Simulation summary

compound & case & theory & remark & result \\
\hline
Ni$_2$Al$_3$(10$\bar{1}$1)-Al surface carrying an atomic I adlayer & periodic surface cell of 1.21 square nanometres & harmonic free energies on optB88-vdW//rev-vdW-DF2 & not checked against measurements; rough, and ignores reactions; a lower bound, as no denser layer was counted & equilibrium areal density of the adsorbate at 200 °C and an I2 pressure of 10 Pa 7.4 per nm²; equilibrium areal density of the adsorbate at 300 °C and an I2 pressure of 10 Pa 7.4 per nm²; equilibrium areal density of the adsorbate at 400 °C and an I2 pressure of 10 Pa 7.4 per nm² \\
an adlayer of PF3 on Ru/Si-terminated CsCl-type RuSi(110) & 0.97 nm² cell & harmonic free energies on rev-vdW-DF2 & not checked against measurements; rough, and ignores reactions & equilibrium areal density of the adsorbate at 200 °C and a PF$_3$ pressure of 10 Pa 4.1 per nm²; equilibrium areal density of the adsorbate at 300 °C and a PF$_3$ pressure of 10 Pa 2.1 per nm²; equilibrium areal density of the adsorbate at 400 °C and a PF$_3$ pressure of 10 Pa 0.0 per nm² \\
adsorbed layer of I atoms on Hf/N-terminated HfN(100) & periodic surface cell of 1.03 square nanometres & harmonic free energies on rev-vdW-DF2 & not checked against measurements; rough, and ignores reactions; a lower bound, as no denser layer was counted & equilibrium areal density of the adsorbate at 200 °C and an I2 pressure of 10 Pa 7.8 per nm²; equilibrium areal density of the adsorbate at 300 °C and an I2 pressure of 10 Pa 7.8 per nm²; equilibrium areal density of the adsorbate at 400 °C and an I2 pressure of 10 Pa 7.8 per nm² \\
layer of adsorbed H atoms on Ni/Si-terminated NiSi(010) (lattice parameters b < a < c) & periodic surface cell of 1.16 square nanometres & harmonic free energies on optB88-vdW//rev-vdW-DF2 & not checked against measurements; rough, and ignores reactions & equilibrium areal density of the adsorbate at 200 °C and a H$_2$ pressure of 10 Pa 0.0 per nm²; equilibrium areal density of the adsorbate at 300 °C and a H$_2$ pressure of 10 Pa 0.0 per nm²; equilibrium areal density of the adsorbate at 400 °C and a H$_2$ pressure of 10 Pa 0.0 per nm² \\
Mo$_5$Si$_3$(110)-Si surface carrying an atomic Br adlayer & periodic surface cell of 1.01 square nanometres & harmonic free energies on optB88-vdW//rev-vdW-DF2 & not checked against measurements; rough, and ignores reactions & equilibrium areal density of the adsorbate at 200 °C and a Br$_2$ pressure of 10 Pa 8.0 per nm²; equilibrium areal density of the adsorbate at 300 °C and a Br$_2$ pressure of 10 Pa 7.0 per nm²; equilibrium areal density of the adsorbate at 400 °C and a Br$_2$ pressure of 10 Pa 7.0 per nm² \\
NH$_3$(ads) layer on ScSi(010) (Sc/Si-term., c < a < b) & periodic surface cell of 1.16 square nanometres & harmonic free energies on RPBE//rev-vdW-DF2 & not checked against measurements; rough, and ignores reactions & equilibrium areal density of the adsorbate at 200 °C and a NH$_3$ pressure of 10 Pa 0.0 per nm²; equilibrium areal density of the adsorbate at 300 °C and a NH$_3$ pressure of 10 Pa 0.0 per nm²; equilibrium areal density of the adsorbate at 400 °C and a NH$_3$ pressure of 10 Pa 0.0 per nm² \\
layer of atomically adsorbed fluorine on the (131) face of C54 TiSi$_2$ terminated by Si and Ti (indexed with a < b < c) & periodic surface cell of 1.11 square nanometres & harmonic free energies on optB88-vdW//rev-vdW-DF2 & not checked against measurements; rough, and ignores reactions; a lower bound, as no denser layer was counted & equilibrium areal density of the adsorbate at 200 °C and a F$_2$ pressure of 10 Pa 18.1 per nm²; equilibrium areal density of the adsorbate at 300 °C and a F$_2$ pressure of 10 Pa 18.1 per nm²; equilibrium areal density of the adsorbate at 400 °C and a F$_2$ pressure of 10 Pa 18.1 per nm² \\
an adlayer of atomic O on Co(0001) & 0.85 nm² cell & harmonic free energies on RPBE//rev-vdW-DF2 & not checked against measurements; rough, and ignores reactions & equilibrium areal density of the adsorbate at 200 °C and an O$_2$ pressure of 10 Pa 11.8 per nm²; equilibrium areal density of the adsorbate at 300 °C and an O$_2$ pressure of 10 Pa 11.8 per nm²; equilibrium areal density of the adsorbate at 400 °C and an O$_2$ pressure of 10 Pa 11.8 per nm² \\
adsorbed layer of atomic fluorine on MoSi$_2$(110) (tetragonal phase, Mo/Si-terminated) & periodic surface cell of 1.25 square nanometres & harmonic free energies on rev-vdW-DF2 & not checked against measurements; rough, and ignores reactions; a lower bound, as no denser layer was counted & equilibrium areal density of the adsorbate at 200 °C and a F$_2$ pressure of 10 Pa 16.8 per nm²; equilibrium areal density of the adsorbate at 300 °C and a F$_2$ pressure of 10 Pa 16.8 per nm²; equilibrium areal density of the adsorbate at 400 °C and a F$_2$ pressure of 10 Pa 16.8 per nm² \\
an adlayer of AlF on Ru(0001) & 1.02 nm² cell & harmonic free energies on rev-vdW-DF2 & not checked against measurements; rough, and ignores reactions; a lower bound, as no denser layer was counted & equilibrium areal density of the adsorbate at 200 °C and an AlF pressure of 10 Pa 15.7 per nm² \\
an adlayer of NO on Pt(111) & 1.29 nm² cell & harmonic free energies on r2SCAN+rVV10//rev-vdW-DF2 & rough, and ignores reactions & equilibrium areal density of the adsorbate at 200 °C and a NO pressure of 10 Pa 9.3 per nm²; equilibrium areal density of the adsorbate at 300 °C and a NO pressure of 10 Pa 4.7 per nm²; equilibrium areal density of the adsorbate at 400 °C and a NO pressure of 10 Pa 4.7 per nm² \\
an adlayer of PF3 on Al-terminated NiAl(100) & 1.0 nm² cell & harmonic free energies on rev-vdW-DF2 & not checked against measurements; rough, and ignores reactions; a lower bound, as no denser layer was counted & equilibrium areal density of the adsorbate at 200 °C and a PF$_3$ pressure of 10 Pa 3.0 per nm²; equilibrium areal density of the adsorbate at 300 °C and a PF$_3$ pressure of 10 Pa 3.0 per nm²; equilibrium areal density of the adsorbate at 400 °C and a PF$_3$ pressure of 10 Pa 3.0 per nm² \\
NH$_3$ on Ti$_5$Si$_3$(0001) with mixed Si/Ti termination & periodic surface cell of 1.44 square nanometres & harmonic free energies on r2SCAN+rVV10//rev-vdW-DF2 & not checked against measurements; rough, and ignores reactions & equilibrium areal density of the adsorbate at 200 °C and a NH$_3$ pressure of 10 Pa 2.8 per nm²; equilibrium areal density of the adsorbate at 300 °C and a NH$_3$ pressure of 10 Pa 0.0 per nm²; equilibrium areal density of the adsorbate at 400 °C and a NH$_3$ pressure of 10 Pa 0.0 per nm² \\
adlayer of PF$_3$ on the Al-terminated (100) surface of RuAl & periodic surface cell of 1.07 square nanometres & harmonic free energies on r2SCAN+rVV10//rev-vdW-DF2 & not checked against measurements; rough, and ignores reactions; a lower bound, as no denser layer was counted & equilibrium areal density of the adsorbate at 200 °C and a PF$_3$ pressure of 10 Pa 2.8 per nm² \\